Computed values

We ran DSH on Li2GaO2F (P-3m1) and found that its calculated band gap is 8.34 eV.
When MoLaN3 (Pmc21, #26) (-0.8% uniaxial strain along [010]) is calculated with HSE06 hybrid DFT, the calculated band gap is 1.43 eV.
When CaGeTe2 (C2/m, #12) is calculated with HSE06 hybrid DFT, the calculated band gap is 2.10 eV.
We ran HSE06 hybrid DFT on ordered Ba2Sb0.5As0.5 (Cmcm, #63) and found that its calculated band gap is 0.00 eV.
We ran HSE06 hybrid DFT on MgSiO3 (R32, #155) and found that its calculated band gap is 7.20 eV. In experiments on MgSiO3 (enstatite, Pbca), the band gap is 8.8 eV (300 K, normal-incidence specular reflectance).
When ScIn2N3 (Imm2) is calculated with DD-RSH-CAM, the calculated band gap is 2.20 eV.
We ran DFT-LDA on Au3PdSc2 (P4mm, #99) and found that its calculated band gap is 0.00 eV.
We ran optB88-vdW on Na2Au2Se3S (Amm2) and found that its calculated band gap is 0.58 eV.